amorphous Al2O3 with 7.2 OH per nm², surface O atom (bonded to 3 Al; accepting an H bond from O; 2.9 Å below the adsorbate-free surface's top heavy atom) beside intact adsorbed SiCl4, coverage 0.90 per nm²
functional: r2SCAN ΔSCF on r2SCAN+rVV10 geometries
remark: its lab check passed, but had no case like this; one small patch, and a learned potential made the glass; the surface is metastable, as it has a lower form; a bond of the surface opens
core-level O 1s binding energy (from the vacuum level of the adsorbate-free surface, calibrated to one measured line): 535.93 eV
core-level O 1s binding-energy shift (relative to the substrate's own line): -0.10 eV
initial-state part of the O 1s shift (relative to the substrate's own line): -0.18 eV
final-state (screening) part of the O 1s shift (relative to the substrate's own line): 0.08 eV

amorphous SiO2 with 4.1 OH per nm², surface O atom (bonded to H and Si, and to Hf of the adsorbate; 0.4 Å below the adsorbate-free surface's top heavy atom) beside intact adsorbed HfF4, coverage 0.69 per nm²
functional: PBEsol ΔSCF on r2SCAN+rVV10 geometries
remark: its lab check passed, but had no case like this; one small patch, and a learned potential made the glass; the surface is metastable, as it has a lower form
core-level O 1s binding energy (from the vacuum level of the adsorbate-free surface, calibrated to one measured line): 539.61 eV
core-level O 1s binding-energy shift (relative to the substrate's own line): 1.45 eV

a-HfO$_{2}$ functionalized with OH at 6.7 groups/nm², O atom (in Cl2HHfO; bonded to H and Hf, and to Hf of the surface; accepting an H bond from O) of the adsorbed product of the step O-HfCl3* + H2O → O-HfCl2(OH)* + HCl (earlier: HfCl4 binds at O-H and loses Cl as HCl), coverage = 0.84/nm2
functional: HSE06 ΔSCF on r2SCAN+rVV10 geometries
remark: its lab check passed, but had no case like this; one small patch, and a learned potential made the glass; the product may have lower forms
core-level O 1s binding energy (from the vacuum level of the adsorbate-free surface, calibrated to one measured line): 536.50 eV
core-level O 1s binding-energy shift (relative to the substrate's own line): 2.15 eV